First-principles data

AlGa₃As₂PSb in #6 / PW91 (remark: doubtful: the gap is so narrow that the bands may be inverted) / average electron effective mass 0.04 mₑ
InTe in #194, 2D sheet, 3-layer / r²SCAN+rVV10 / average electron effective mass 0.31 mₑ
PbGe₃STe₂Se in #6 / GLLB-SC (remark: doubtful) / average electron effective mass 0.30 mₑ
TiGeSi₂N₄O₂ in #1 / PBE (remark: doubtful) / average electron effective mass 1.49 mₑ
Pb₂Cs₂BrCl₅ in #139 / PBEsol / average electron effective mass 0.22 mₑ
Zn₇MgCd₂Te₁₀ in #6 / LDA / average electron effective mass 0.08 mₑ
ZnSiN2 in R3m / GLLB-SC / average electron effective mass 0.26 mₑ
BN in Fmm2, sheet, 1 layer / LDA / average electron effective mass 0.93 mₑ
Cd₃F₂Cl₄ in #139 / PBE / average electron effective mass 0.33 mₑ
HgCdPbSeTe₂ in #8 / LAK / average electron effective mass 0.27 mₑ
Ge₄SSeTe₂ in #6 / rev-vdW-DF2 / average electron effective mass 0.22 mₑ
In₈Se₅S₃ in #8, 2D sheet, 2-layer / PBE+D3(BJ) / average electron effective mass 0.18 mₑ
H2NiO2 in P-3m1, sheet, 1 layer / rev-vdW-DF2 / average electron effective mass 0.72 mₑ
InGaScN₃ in #6 / RPBE (remark: doubtful) / average electron effective mass 0.14 mₑ
2H-WSSe, 2D sheet, 3-layer / r²SCAN+rVV10 / average electron effective mass 0.33 mₑ
MgCaGe in #216 / r2SCAN / average electron effective mass 0.36 mₑ
Zr₃GeSi₂N₈ in #6 / PBEsol / average electron effective mass 0.45 mₑ
Al₃ScO₆ in #146 / PBEsol / average electron effective mass 2.37 mₑ
Cd₂ZnMg₉O₁₂ in #12 / PBE / average electron effective mass 0.33 mₑ
InAl₂ScO₆ in #8 / PBEsol / average electron effective mass 0.43 mₑ
GaInS₂ in #160, 2D sheet, layer count 1 / PBEsol / average electron effective mass 0.21 mₑ
Al3Ga3AsP5 in Cm / r²SCAN+D3(BJ) (remark: doubtful) / average electron effective mass 0.36 mₑ
MoSeTe in Pm / LDA (remark: doubtful) / average electron effective mass 0.59 mₑ
MgZnSe2 in R-3m / revPBE+D3(BJ) / average electron effective mass 0.22 mₑ